LDA gives vacancy-compensated Sr-doped Pca2₁ HfO2, Sr on 3.12% of cation sites and vacancies on 1.56% of O sites ((111) film at +2% biaxial strain, one quasi-random Hf31SrO63 cell, uniform polarization reversal with the polar and spacer layers swapping roles) (remark: not checked against measurements) a ΔE between final and initial polarization states, E_final − E_initial, with dopants kept on their original sites of 13.1 meV per formula unit and a half the switched polarization along c of 48.4 μC/cm².
PBEsol on HSE06 geometries predicts that the O vacancy (V_O) in orthorhombic disilicon dinitride oxide (Si2N2O) (Cmc2_1) (charge +1, spin 1/2, about Cs symmetry, nucleus: N with 3 Si at 1.69 to 1.75 Å, 1.69 Å from the atom with the most spin, mean of 2 alike, the lower in isotropic coupling's size of 2 such) (remark: this charge is never the stable one) has an isotropic hyperfine parameter A_iso of ¹⁴N of 12.0 MHz, a dipolar hyperfine coupling T of ¹⁴N (A∥ = A_iso + 2T) of 2.83 MHz, a ¹⁴N nuclear quadrupole coupling constant of -1.85 MHz and a Voronoi spin population of the atom of 0.057 electrons.
ωB97X-D3(BJ) predicts that the transition state of the gas-phase protolysis AlF3 + HI → AlF2I + HF (singlet path) has a magnitude of ν_imag of 774 cm^-1 and a Hirshfeld fragment charge (first reactant) of -0.18 e.
rev-vdW-DF2 gives NH2 adsorbed on Al/Ni-terminated NiAl(110) a nearest surface Al distance from adsorbate N of 2.02 Å and a N–H bond length in the adsorbate of 1.03 Å.
r²SCAN+rVV10 predicts that one molecule of CH4 on freestanding holey graphene with one carbon hexagon removed and the 6 C atoms bordering the hole exchanged for N (at the transition state for passing through) (remark: the molecule can also react with the sheet) has a harmonic frequency of the guest's 13th highest mode (frozen sheet) of 192 cm^-1, a harmonic frequency of the guest's 14th highest mode (frozen sheet) of 106 cm^-1 and a magnitude of the imaginary frequency along the path for a fixed sheet of 173 cm^-1.
r²SCAN+rVV10 predicts that the etch step (*O)3Si(OH) + H2O(g) + NH3(g) → (*O)2Si(OH)2 + *OH + NH3(g) (H2O breaking the Si-O back bond, with NH3 as the proton's relay) on amorphous SiO2 with 4.1 OH per nm² (at the Si that starts bonded to O at 1.59, O at 1.62, O at 1.64 and O at 1.65 Å, whose 1.62 Å bond breaks, 1.45 nm² cell) (remark: one patch of a glass that a learned potential made; one site of one small amorphous model; the saddle covers only part of the step; the surface is metastable, as it has a lower form) has a ΔE_ZPE, adsorbed reactant to TS of -0.06 eV and a change in zero-point energy from the separated reactants to the transition state of 0.12 eV.
RPBE//rev-vdW-DF2 gives cyclo[CH(SiCl)CHCHCHCH] adsorbed on Mo/Si-terminated tetragonal MoSi2(110) (remark: the same calculation in rev-vdW-DF2 missed its lab check) an E_form using HCl, SiH4, CH4 and H2 gases as references of 5.39 eV.
r2SCAN gives an O atom (bonded to 2 In and 1 Zn; 3.29 Å from the defect) at an O vacancy holding one H (charge +1; as H on metal; the missing O was bonded to 1 In, 1 Ga and 2 Zn; nearest metals Ga at 1.8 Å, Zn at 2.0 Å, In at 2.1 Å, Zn at 2.7 Å and Zn at 3.0 Å) in amorphous InGaZnO_x (In/Ga/Zn molar ratio 5/1/6) (remark: such values missed their lab check; a learned potential made the glass) a ¹⁷O quadrupole coupling constant (C_Q) of 4.43 MHz and a quadrupolar asymmetry parameter η_Q of 0.54.
transition-state theory on r²SCAN+rVV10 (no better than guessing on published processes) gives the initial uptake of tricarbonyl(trimethylenemethane)ruthenium after the inhibitor 1,2,4-triazole (100 Pa; a full layer wherever it stays) on Ru(0001) (bare) versus SiOCH, represented by methylated amorphous SiO2 with 2.8 Si–CH3 and 1.4 OH per nm² (precursor at 10 Pa) (remark: this method missed its lab check on sticking probabilities; first steps on ideal surfaces, not a film's selectivity; one patch of a glass that a learned potential made; the slab may have a lower form; this approach missed its lab check on selectivity; uptake on Ru(0001) may be too high; uptake on SiOCH may be too low) a decadic logarithm of the uptake rate ratio r(Ru(0001))/r(SiOCH) at 150 °C of 4.8.
DD-r²SCAN gives substitutional Re on the Hf site (Re_Hf) in monoclinic hafnium(IV) oxide (net spin 1 μB at charge -4 and 0 μB at charge -5) (remark: an unsure charge correction; the host also self-traps holes; such values missed their lab check) a free-to-bound emission linewidth at 0 K (hole capture in charge state -5) of 0.47 eV.
r²SCAN+rVV10 predicts that the etch step (*C)3SiH + HCl(g) → (*C)3SiCl + H2(g) (HCl replacing H) on 4H-SiC(0001):H (1 H per top Si) (0.98 nm² cell) (remark: not checked against measurements; on the hexagonally stacked one of this polytype's two terraces) has an energy of adsorption before reaction (negative = favourable) of -0.12 eV, an E_rxn (non-interacting products minus non-interacting reactants) of -0.98 eV, a reaction energy from separated reactants to adsorbed products of -1.01 eV and an energy required to desorb the volatile reaction product of 0.03 eV.
HSE06 gives tetragonal Pt2LuSi2 (I4/mmm) (remark: not checked against measurements; the lattice has imaginary phonons at 295 K in one or more functionals) a specific Sharvin conductance, (001) plane of 0.733 ×10¹⁵ S/m², a specific Sharvin conductance, (100) plane of 0.611 ×10¹⁵ S/m², a specific Sharvin conductance, (110) plane of 0.592 ×10¹⁵ S/m², a specific Sharvin conductance, (101) plane of 0.642 ×10¹⁵ S/m², a specific Sharvin conductance, (111) plane of 0.613 ×10¹⁵ S/m² and a direction-averaged specific Sharvin conductance of 0.662 ×10¹⁵ S/m².